First-principles data

compound  theory  remark  calculated insulator gap [eV]
1L-WSe2/a-Si0.8Al0.2O1.9 interface  dielectric-dependent PBE0  a learned potential made the glass; this method failed its lab check  8.977
4H-SiC/a-GeSiO4 interface  dielectric-dependent PBE0  a learned potential made the glass  8.215
amorphous Be0.5Hf0.5O0.91N0.39 on GaN  dielectric-dependent PBE0  a learned potential made the glass  4.786
amorphous Sc2Zr2O7 on GaAs  dielectric-dependent PBE0  a learned potential made the glass; this method failed its lab check  5.796
4H-SiC/a-Si0.9Ga0.1O1.42N0.35 interface  dielectric-dependent PBE0  a learned potential made the glass  7.388
gallium nitride/a-B2O3 interface  dielectric-dependent PBE0  a learned potential made the glass  10.384
1L-WSe2/a-Ca0.6Si0.4O1.4 interface  dielectric-dependent PBE0  a learned potential made the glass; this method failed its lab check  6.775
SiGe3/a-Zr0.7Ta0.3O2.15 interface  dielectric-dependent PBE0  a learned potential made the glass; this method failed its lab check  5.617
4H-SiC/a-Lu0.5Sr0.5O0.91N0.23 interface  dielectric-dependent PBE0  a learned potential made the glass  3.013
Si3Ge/a-Zr0.8Ta0.2O2.1 interface  dielectric-dependent PBE0  a learned potential made the glass; this method failed its lab check  5.549
Ga2AsSb/a-Ti0.9Al0.1O1.95 interface  dielectric-dependent PBE0  a learned potential made the glass; this method failed its lab check  4.752
amorphous Si0.9Hf0.1O2 on Si  dielectric-dependent PBE0  a learned potential made the glass; this method failed its lab check  9.132
amorphous Mg0.9B0.1O1.05 on GaN  dielectric-dependent PBE0  a learned potential made the glass  6.070
silicon/a-Sc0.6Tb0.4O1.5 interface  dielectric-dependent PBE0  a learned potential made the glass; this method failed its lab check; 4f levels left out  5.609
4H-SiC/a-Zr0.8La0.2O1.9 interface  dielectric-dependent PBE0  a learned potential made the glass  5.707
germanium/a-HfTiO4 interface  dielectric-dependent PBE0  a learned potential made the glass; this method failed its lab check  5.127
amorphous Si0.8Er0.2O1.9 on GaN  dielectric-dependent PBE0  a learned potential made the glass; 4f levels left out  8.376
amorphous Zr0.7Al0.3O1.85 on monolayer WS2  dielectric-dependent PBE0  a learned potential made the glass; this method failed its lab check  6.030
1L-WS2/a-Ga0.8Ta0.2O1.7 interface  dielectric-dependent PBE0  a learned potential made the glass; this method failed its lab check  5.476
InAlAs2/a-Zr0.7La0.3O1.85 interface  dielectric-dependent PBE0  a learned potential made the glass; this method failed its lab check  5.728
indium phosphide/a-Al2Si2O7 interface  dielectric-dependent PBE0  a learned potential made the glass; this method failed its lab check  8.555
indium phosphide/a-Zr0.6Tm0.4O1.8 interface  dielectric-dependent PBE0  a learned potential made the glass; this method failed its lab check; 4f levels left out  5.936
Si3Ge/a-Si0.9Ti0.1O1.71N0.19 interface  dielectric-dependent PBE0  a learned potential made the glass; this method failed its lab check  7.404
1L-MoS2/a-Zr0.8Sr0.2O1.8 interface  dielectric-dependent PBE0  a learned potential made the glass; this method failed its lab check  5.827
1L-WSe2/a-Ta0.8Sn0.2O2.4 interface  dielectric-dependent PBE0  a learned potential made the glass; this method failed its lab check  5.524
1L-WS2/a-Sc0.7Hf0.3O1.65 interface  dielectric-dependent PBE0  a learned potential made the glass; this method failed its lab check  5.968
4H-SiC/a-Lu0.8Si0.2O1.6 interface  dielectric-dependent PBE0  a learned potential made the glass  6.092
4H-SiC/a-Ga0.6Si0.4O1.24N0.31 interface  dielectric-dependent PBE0  a learned potential made the glass  5.137
1L-WS2/a-Ge0.6Zr0.4O2 interface  dielectric-dependent PBE0  a learned potential made the glass; this method failed its lab check  6.335
gallium nitride/a-Nd0.7Ca0.3O1.35 interface  dielectric-dependent PBE0  a learned potential made the glass; 4f levels left out  4.962
gallium nitride/a-Mg0.6B0.4O1.2 interface  dielectric-dependent PBE0  a learned potential made the glass  7.501
gallium nitride/a-Lu0.7Si0.3O1.65 interface  dielectric-dependent PBE0  a learned potential made the glass  6.590